Task: estimate the SCAN+rVV10 result for orthorhombic Sc<sub>3</sub>InN<sub>4</sub> (Pmmm) (biaxially strained by +2.4% in the (010) plane, cell otherwise fixed).
Answer: energy relative to the unstrained cell 17.82 meV/atom and mean in-plane stress, positive in tension 10.74 GPa

Q: What does SevenNet-0 (machine-learned potential) give for hexagonal Y<sub>2</sub>Ni<sub>2</sub>Te (P-6m2) (biaxial ε<sub>∥</sub> = -1%, (0001) plane)?
A: The energy relative to the unstrained cell is 1.713 meV/atom and the mean in-plane stress, positive in tension is -1.208 GPa.